First-principles data

HISS predicts that a neutral Ge vacancy defect (site 6 of 11) in trigonal Sn3Ge11Si2 (P3m1) (supercell of 48 atoms) (remark: doubtful: the moment doesn't fit the electron count, so bands are partly filled on this k-mesh) has a calculated ε(lowest unoccupied) − ε(highest occupied) of 0.000 eV, a net magnetic moment of the simulation cell (spin only) of 1.501 Bohr magnetons and a maximum site-projected spin moment of 0.123 Bohr magnetons.
DFT-PBEsol predicts that Ti3AsN (Cmcm) has a D(E) averaged from about 0.4 eV below to about 0.4 eV above EF of 0.532 states/eV per atom.
DFT-PBEsol gives monoclinic MnRu15Si8 (Cm) an a-axis lattice constant of 10.49 Å, a b of 7.944 Å and a c-axis lattice parameter of 9.016 Å.
optB88-vdW predicts that a (100) slab of tetragonal Lu2Ni2In (P4/mbm) (7.2-Å-thick slab) has a work function φ of 3.4 eV.
hybrid DFT (HSE06) predicts that a (110) slab of tetragonal Ca5Au4Ge (P4/mmm) (10.0-Å-thick slab) (remark: doubtful: it includes the strain energy of another functional's geometry) has a surface energy of 0.6 J/m^2.
DFT (r2SCAN) predicts that Pd substituting for Pt (site 3 of 3) in RhPt5 (P4/mmm) (1 in 45) has an a-axis lattice constant of 2.762 Å, a c-axis lattice parameter of 11.82 Å, a ⟨dNN⟩ (dopant site, 12-fold coordination) of 2.758 Å and a ΔV_atom/V_atom of -0.064 %.
DFT (LDA) predicts that a 2D form of HfS2Br2 has a CBM depth below vacuum of 4.6 eV.
HSE06+D3(BJ) predicts that a 2D form of monoclinic IrSnS4 (C2/m) (number of layers: 1) (remark: doubtful: it includes the strain energy of another functional's geometry) has a formation enthalpy of -0.3 eV/atom.
SevenNet-0 (machine-learned potential) gives hexagonal YSeF (yttrium selenide fluoride) (P-6m2) a bulk modulus B of 79 GPa.
hybrid DFT (HSE06) predicts that a neutral In-on-Pd antisite in tetragonal HfPd4In3 (I4/mmm) (supercell of 32 atoms) has a D(E) averaged from about 0.4 eV below to about 0.4 eV above EF of 0.264 states/eV per atom.
DFT-PBEsol gives Li2PbGeS3Se (Cm) (remark: doubtful) a hole conductivity effective mass (directional harmonic mean) of 0.698 m₀.
DFT-PBEsol gives RuRh4 (R-3m) a formation enthalpy of 0.0 eV/atom.